Computed values

bixbyite In2O3, Cu_In defect, charge -1, spin 1/2, on the In site with 6 O at a mean 2.19 Å, about C2 symmetry, nucleus: In with 6 O at 2.13 to 2.27 Å, 3.41 Å from the atom with the most spin, mean of 2 alike; DD-PBE0 on HSE06 geometries; NQCC of ¹¹⁵In: 153 MHz; site spin magnetisation (Voronoi-cell integration): 0.000 electrons
Fe–Sn pair (neutral atoms, isolated), lowest electronic state found, relative to the separate atoms; scalar-relativistic ωB97M-V (remark: not checked against measurements); V(r = 2.2 Å): -0.802 eV
bare molybdenum(110), triethylaluminium adsorbed, 1.12 nm² cell; RPBE//r2SCAN+rVV10 (remark: not checked against measurements); non-dissociative adsorption energy (negative if bound): -0.45 eV
Si28B24N54C8H10 model of amorphous SiBCN with 8 at.% hydrogen, reaction Si-N + H2 → Si-H + H-N of one molecule with one Si-N bond, lowest found in a search over such bonds; r2SCAN on r2SCAN+rVV10 geometries (remark: barely checked against measurements; the glass is a bond-switching model; this glass's gap and easiest reactions may be those of defects; probably about 0.2 eV too low, to judge by coupled cluster on molecules; the molecule may have easier ways to react); transition-state energy relative to the gas-phase molecule and pristine glass: 0.90 eV
aqueous Si–N cleavage of the Si(OH)3-N(SiH3)2 cluster model of SiN_x with water as the reactant and NH3 as the promoter, 3 further explicit waters, etchant at 1 mol/L, associative path; ωB97M-V/C-PCM//B3LYP-D4 (remark: this method missed its lab check; the change with temperature is unreliable; ωB97M-V's Si-N barriers are far below those from measured etch rates); log10 of the reaction rate per bond in 1/s from the Eyring equation at 80 °C with 1 M etchant: -0.8
β-Si3N4(0001) with 6.0 NH2 and 6.0 NH per nm², etch step (*N)2(*NH)TiF + HF(g) → (*N)2TiF2···*NH2 (HF adding across the Ti-N back bond (to *NH); Ti in place of the reacting Si atom), 1.50 nm² cell; r2SCAN+rVV10 (remark: charges from the smooth valence density); net atomic charge of the reacting Ti in the TS from Bader analysis: 2.14 e; net atomic charge of the reacting N in the TS from Bader analysis: -1.73 e; net atomic charge of the reacting F in the TS from Bader analysis: -0.82 e; net atomic charge of the reacting H in the TS from Bader analysis: 0.76 e
Cl on O's site in amorphous In-Ga-Zn oxide (In:Ga:Zn = 1:3:2), Fermi level at the conduction band minimum, against ½Cl2 and ½O2; r²SCAN (remark: a learned potential made the glass; not checked against measurements); standard deviation of the formation energy over sites, charge state +1: 0.32 eV
aluminum and fluorine co-doped monoclinic HfO2 (P21/c) with cation-site and anion-site dopant fractions of 6.25% and 3.12% respectively, stress-free, one quasi-random Hf30Al2O62F2 cell; r2SCAN+rVV10; effective coordination of F atoms: 2.6; average first-shell bond length of F: 2.126 Å
InGaZnO4 in P2/m, Ag on Ga's site, Ga and Zn ordered in rows, charge +1, spin 1/2, about Cs symmetry, nucleus: O with 1 Ga at 1.86 Å, 1 Ag at 2.00 Å and 1 Zn at 2.02 Å, 3.48 Å from the atom with the most spin, mean of 2 alike; DD-PBE0 on HSE06 geometries (remark: the sign means little, as η is near 1); ¹⁷O quadrupolar coupling constant CQ: 6.92 MHz
gaseous Li(OAc), name: (acetato)lithium; CCSD(T)//ωB97X-D3(BJ) (remark: not checked against measurements); vertical ionization energy: 10.11 eV; adiabatic ionization energy: 9.18 eV
clean TiN (100) facet, reaction CF3C2H4SH → C3H4F3S* + H* (by S-H scission, on the surface's metal atoms), 1.16 nm² cell; RPBE//r2SCAN+rVV10 (remark: not checked against measurements); ΔE, separated reactants → adsorbed products: 0.11 eV
Co(cyclo[CCHCHCHCH])(CO)2 adsorbed on Si-terminated CoSi2(111) precovered with 1.3 Co(Cp) per nm², 1.49 nm² cell; r2SCAN+rVV10//rev-vdW-DF2 (remark: the same calculation in rev-vdW-DF2 missed its lab check on clean surfaces; an adsorbed state may be short-lived); adsorption energy penalty vs. the clean surface (positive = weaker binding): 0.09 eV
amorphous Ga-Zn-O with Ga:Zn = 5:1, Ga atom (bonded to 4 O; 3.20 Å from the defect) at interstitial H (charge -1; as a hydroxyl; nearest metals Ga at 2.5 Å, Ga at 2.6 Å, Ga at 2.6 Å, Ga at 2.7 Å and Ga at 2.8 Å); LAK on r2SCAN geometries (remark: such values missed their lab check; a learned potential made the glass; metals trap two of the electrons, and in HSE06 such forms are almost never as stable as charge +1); ⁷¹Ga QCC (C_Q): 15.5 MHz
amorphous HfO2 surface with an OH density of 6.7 nm⁻², reaction O-H* + HfCp(NMe2)3 → O-Hf(C5H5)(NMe2)2* + HNMe2 (HfCp(NMe2)3 = (cyclopentadienyl)tris(dimethylamido)hafnium) at a full inhibitor layer of butyltrihydroxysilane (bound by Si(nBu)(OH)3 + OH* → SiC4H11O3* + H2O; 4.2 per nm²), 1.19 nm² cell, gas at 10 Pa; transition-state theory on ωB97M-V//r2SCAN+rVV10 (remark: not checked against measurements; from a constrained structure, not a true saddle; one patch of a glass that a learned potential made; the reference layer relaxed to a lower form; with estimated vibrations); lg(k/s⁻¹) for the reaction starting from the adsorbed state, 250 °C: -62.6
PH2* → PH* + H* on the Al-terminated θ-CuAl2(001) surface; rev-vdW-DF2; TS P···H distance (bond cleavage): 1.64 Å; magnitude of the imaginary frequency at the transition state in the rigid-slab approximation: 345 1/cm; net Bader charge on the adsorbate in the activated complex: -1.29 e; E_ZPE(TS) − E_ZPE(IS): -0.11 eV
methylated amorphous SiO2 (a model of SiOCH), with 2.8 Si-CH3 and 1.4 OH per nm², (tert-butyl)phosphine adsorbed, 1.45 nm² cell; r2SCAN+rVV10 (remark: one patch of a glass that a learned potential made; the slab may have a lower form); minimum P(molecule)–H(surface) distance: 2.28 Å; net Bader charge on the adsorbed molecule: 0.07 e
dissociative electron attachment to gas-phase HNCO yielding NCO⁻ + H, parent molecule: isocyanic acid; r2SCAN-D4//ωB97X-D3(BJ) (remark: not checked against measurements); thermochemical threshold Eth(0 K): 1.26 eV
anatase TiO2, Fe_Ti defect; r²SCAN; unpaired electron count at charge +1: 3; unpaired electron count at charge 0: 4; unpaired electron count at charge -1: 5; unpaired electron count at charge -2: 4; μ_Fe in the PAW sphere at defect charge state q = +1: 2.51 μB; μ_Fe in the PAW sphere at defect charge state q = 0: 3.34 μB
Kr–Os pair (neutral atoms, isolated), lowest electronic state found, the interaction energy over the bare nuclei's repulsion; scalar-relativistic r2SCAN (remark: not checked against measurements; lacks spin-orbit coupling, which matters here); φ(r = 1.1 Å): 0.00398; φ(r = 1.2 Å): 0.00279; φ(r = 1.3 Å): 0.00196; φ(r = 1.4 Å): 0.00138; φ(r = 1.5 Å): 0.000970; φ(r = 1.6 Å): 0.000685
the gas-phase dissociative electron attachment e⁻ + Sn(NMe2) → Sn + NMe2⁻; B2GP-PLYP-D3(BJ)//ωB97X-D3(BJ) (remark: not checked against measurements; an atom's spin-orbit lowering may be too small); thermochemical threshold Eth(0 K): 2.15 eV
Ir(111)-(2×2)-O (θ = 1/4, fcc sites), Si atom (in Cl2Si; bonded to 2 Cl, and to O and Ir of the surface) of reacted Si2Cl6 (split into Cl2Si (on Ir and O), Cl3OSi (with O from the slab, on Ir) and Cl (on Ir)), coverage 0.98 per nm²; PBEsol ΔSCF on r2SCAN+rVV10 geometries (remark: not checked against measurements; other products may be lower); vacuum-referenced Si 2p3/2 binding-energy shift (work function of the adsorbate-free surface added) vs. gas-phase Si2Cl6 (Si bonded to 3 Cl and Si): -1.89 eV
p(2×2) asymmetric-dimer structure of clean Ge(100), reaction SiH4 → SiH3* + H*, 1.28 nm² cell, gas at 10 Pa; transition-state theory on optB88-vdW//r2SCAN+rVV10 (remark: r2SCAN+rVV10 missed its lab check on sticking probabilities; a lower path may exist; the product can fall back, so it assumes a further step that takes 1 s); lg(r_net / s⁻¹) per site, competing pathways excluded, T = 150 °C: -2.8; lg(r_net / s⁻¹) per site, competing pathways excluded, T = 250 °C: -1.9; lg(r_net / s⁻¹) per site, competing pathways excluded, T = 350 °C: -1.5; lg(r_net / s⁻¹) per site, competing pathways excluded, T = 450 °C: -2.4
Ru, diffusion of the Mo_Ru-Vac_Ru complex, path: the lowest for long-range travel; RPBE (remark: a rival form or path lies close; the same calculation in PBEsol missed its lab check); lowest principal value of the migration dipole tensor, P_saddle − ⟨P_ground⟩ with the ground state averaged over its orientations (positive when it dilates the lattice): 0.9 eV; ΔP2 (ΔP1 ≤ ΔP2 ≤ ΔP3), principal values of the saddle-point elastic dipole minus the orientation-averaged ground-state dipole, positive = expansive: 6.4 eV; largest principal value of the saddle-point elastic dipole tensor relative to the orientationally averaged ground-state dipole tensor (positive for lattice expansion): 9.6 eV
wurtzite GaN with Mg on 16.7% of the cation sites and Ge on 16.7% of the cation sites, stress-free, one quasi-random Ga32Mg8Ge8N48 cell; PBEsol (remark: the same calculation in r2SCAN+rVV10 missed its lab check); electronic dielectric constant in the basal plane: 5.81; optical dielectric constant along the c-axis: 6.02
threefold-coordinated Si atom bonded to two Si and one O, close to the interface of HfO2/SiO2 on Si(001), 0.5 Å into the Si from interface 4, the lower (001) face of Si against SiO2, total charge +1, reaction: Si-H → bare Si + H in a nearby bond; r2SCAN + harmonic transition-state theory (remark: one path at one site in one model; only H's modes are counted; no tunnelling; the same calculation in HSE06 missed its lab check); deuterium kinetic isotope effect (kH/kD) for the backward reaction at 125 °C: 1.6; deuterium kinetic isotope effect (kH/kD) for the backward reaction at 400 °C: 1.5
ionizing collision of an electron with a free PCl4 molecule producing PCl3 + Cl⁺ + 2e; B2GP-PLYP-D3(BJ)//ωB97X-D3(BJ) (remark: not checked against measurements); thermochemical threshold Eth(0 K): 13.80 eV
a-In–Ga–Zn–O with cation ratio In:Ga:Zn = 2:1:1, O atom (bonded to 1 In, 1 Ga and 2 Zn; 2.81 Å from the defect) at an O vacancy holding one H (charge -1; as H on metal; the missing O was bonded to 1 Ga and 2 Zn; nearest metals Zn at 1.6 Å, Ga at 1.6 Å, Zn at 2.2 Å, Zn at 2.6 Å and In at 3.3 Å); r²SCAN (remark: such values missed their lab check; a learned potential made the glass; the structure isn't a minimum in HSE06; it may ionize in a larger cell; metals trap two of the electrons, and in HSE06 such forms are almost never as stable as charge +1); C_Q(¹⁷O): 3.94 MHz; EFG tensor asymmetry: 0.65
hydrolytic cleavage of the Si-Si bond of Si(OH)3-SiH3 in liquid water (cluster model for Si), 2 further explicit waters, in pure water, associative path; r2SCAN-D4/SMD//B3LYP-D4 (remark: this method missed its lab check; the change with temperature is unreliable); log₁₀(k_TST/s⁻¹) per bond (pure H₂O, 80 °C): -1.3; log₁₀(k_TST/s⁻¹) per bond (pure H₂O, 160 °C): -0.1
beta-Ga2O3 in C2/m, B on Ga's site, tetrahedral Ga site, neutral, B relaxed off the site; r²SCAN; on-site spring constant k_min of boron in the most compliant direction: 12.5 eV/Å²; intermediate principal on-site spring constant k_mid of boron: 39.6 eV/Å²; B self-force constant along the stiffest principal axis: 42.3 eV/Å²
amorphous Ga-Zn oxide (Ga:Zn = 1:5), Zn atom (neighbours O at 1.92, 1.97 and 2.00 Å; nearest metal Zn at 2.91 Å; 2.0 Å from the defect) at an O vacancy (charge +1; the missing O was bonded to 4 Zn; nearest metals Zn at 1.5 Å, Zn at 2.0 Å, Zn at 2.0 Å, Zn at 2.9 Å and Zn at 3.5 Å); LAK on r2SCAN geometries (remark: not checked against measurements; a learned potential made the glass; the isotropic part lacks core polarization; this form is never the stable one in HSE06); ⁶⁷Zn isotropic hyperfine parameter A_iso: 152 MHz; smallest-magnitude principal value of the ⁶⁷Zn hyperfine tensor: 142 MHz; intermediate-magnitude principal value of the ⁶⁷Zn hyperfine tensor: 144 MHz; largest-magnitude principal value of the ⁶⁷Zn hyperfine tensor: 170 MHz
polar orthorhombic (Pca21) HfO2 with Gd on 12.5% of the cation sites and Ta on 12.5% of the cation sites, stress-free, one quasi-random Hf24Gd4Ta4O64 cell, uniform polarization reversal with the polar and spacer layers swapping roles; r2SCAN+rVV10 (remark: another path to the same state is lower; 4f levels left out); V‡ per cation site: 35.75 Å³; calculated bandgap (at the transition state): 4.6 eV
bare copper(111), reaction C3H7Cl2Si* → C3H7* + Cl2Si* at a full inhibitor layer of trichloro(propyl)silane (bound by Si(nPr)Cl3 → SiC3H7Cl2* + Cl*; 2.0 per nm²), 1.48 nm² cell; transition-state theory on rev-vdW-DF2//r2SCAN+rVV10 (remark: r2SCAN+rVV10 missed its lab check on layers' densities and losses; an unconfirmed saddle; the product can fall back, so it assumes a further step that takes 1 s; the products may lie far above their lowest places; with estimated vibrations); lg(r_net / s⁻¹) per site, competing pathways excluded, T = 150 °C: -17.5; lg(r_net / s⁻¹) per site, competing pathways excluded, T = 250 °C: -14.1; lg(r_net / s⁻¹) per site, competing pathways excluded, T = 350 °C: -11.9; lg(r_net / s⁻¹) per site, competing pathways excluded, T = 450 °C: -10.2